| Compound | Space group | System | Method | Result |
|---|---|---|---|---|
| NaTaN2 | R-3m | +3% biaxial strain in the (0001) plane | PBEsol | wavenumber of the lowest-lying optical phonon at the Brillouin zone centre (negative if imaginary) -127.4 1/cm; mean clamped-ion dielectric constant 9.169; mean long-wavelength refractive index 3.028 |
| TiSiO4 | P321 | - | MACE-MPA-0 (machine-learned potential) | wavenumber of the lowest-lying optical phonon at the Brillouin zone centre (negative if imaginary) -49.20 1/cm |
| ZrAsBr | - | freestanding sheet, in-plane strain: +4%, biaxial | PBEsol | wavenumber of the lowest-lying optical phonon at the Brillouin zone centre (negative if imaginary) 85.72 1/cm |
| ordered Mg0.5Zn0.5O | Pmc2_1 | +0.8% [100] uniaxial strain | rigid-ion Morse (force field) | wavenumber of the lowest-lying optical phonon at the Brillouin zone centre (negative if imaginary) 98.56 1/cm |
| xenotime-type ScPO4 | - | biaxial ε_∥ = +1%, (001) plane | PBEsol | wavenumber of the lowest-lying optical phonon at the Brillouin zone centre (negative if imaginary) 125.7 1/cm; mean clamped-ion dielectric constant 3.818; mean long-wavelength refractive index 1.954; linear birefringence (e-ray index minus o-ray index) 0.152 |
| zinc-blende HgSe | F-43m | +4.5% biaxial strain in the (001) plane, other dimensions held | PBE | wavenumber of the lowest-lying optical phonon at the Brillouin zone centre (negative if imaginary) 88.08 1/cm |
| Mg2PbSSe2 | P-3m1 | lattice parameters set to PbCd2SSe2 values | PET-OMAD-S (machine-learned potential) | wavenumber of the lowest-lying optical phonon at the Brillouin zone centre (negative if imaginary) 56.99 1/cm |
| HfWO4 | Pc | - | SevenNet-0 (machine-learned potential) | wavenumber of the lowest-lying optical phonon at the Brillouin zone centre (negative if imaginary) 69.89 1/cm |
| Al5AgS8 | F-43m | - | PBE | wavenumber of the lowest-lying optical phonon at the Brillouin zone centre (negative if imaginary) 91.36 1/cm |
| BaSb2 | P6/mmm | - | PET-MAD-S 1.6 (machine-learned potential) | wavenumber of the lowest-lying optical phonon at the Brillouin zone centre (negative if imaginary) -32.36 1/cm |
| MgLiF3 | Pm-3m | - | LDA | wavenumber of the lowest-lying optical phonon at the Brillouin zone centre (negative if imaginary) -227.5 1/cm; mean clamped-ion dielectric constant 2.424; mean long-wavelength refractive index 1.557; linear birefringence (e-ray index minus o-ray index) 0.000 |
| GaAlAsSb | R3m | - | PBEsol | wavenumber of the lowest-lying optical phonon at the Brillouin zone centre (negative if imaginary) 53.27 1/cm |